At the r²SCAN with spin–orbit coupling level, Ni$_{2}$Fe in I4$_{1}$/amd shows a Fe orbital magnetic moment (spin quantization axis along c) of 0.052 Bohr magnetons and a m$_{L}$(Fe) with spins along the a direction of 0.053 Bohr magnetons. At the r²SCAN with spin–orbit coupling level, ZnRh$_{2}$Co in P4/mmm shows a Co orbital magnetic moment (spin quantization axis along c) of 0.069 Bohr magnetons, a Rh orbital magnetic moment (spin quantization axis along c) of 0.070 Bohr magnetons and a m$_{L}$(Rh) with spins along the a direction of 0.062 Bohr magnetons. At the r²SCAN with spin–orbit coupling level, Ag2TiV2S6 in C2/m shows an orbital magnetic moment of titanium with spins along [302] of -0.003 Bohr magnetons and an orbital magnetic moment of vanadium with spins along [302] of -0.023 Bohr magnetons. At the r²SCAN with spin–orbit coupling level, MoFeCoNi in I-4m2 shows a m$_{L}$(Ni) with spins along the a direction of 0.015 Bohr magnetons. According to r²SCAN with spin–orbit coupling, CuCoTi$_{4}$ in P4/mmm has a m$_{L}$(Co) with spins along the a direction of 0.040 Bohr magnetons. According to r²SCAN with spin–orbit coupling, Pt$_{6}$CrMg in P4/mmm has a Cr orbital magnetic moment (spin quantization axis along c) of 0.094 Bohr magnetons and a m$_{L}$(Cr) with spins along the a direction of 0.097 Bohr magnetons. According to r²SCAN with spin–orbit coupling, Mn2Pd7Cu2 in Imm2 has a Mn orbital moment for magnetization along the b axis of 0.018 Bohr magnetons and a m$_{L}$(Mn) with spins along the a direction of 0.020 Bohr magnetons. At the r²SCAN with spin–orbit coupling level, Al$_{3}$Ru$_{4}$Cr in P4/mmm shows a Cr orbital magnetic moment (spin quantization axis along c) of 0.020 Bohr magnetons and a m$_{L}$(Cr) with spins along the a direction of 0.002 Bohr magnetons.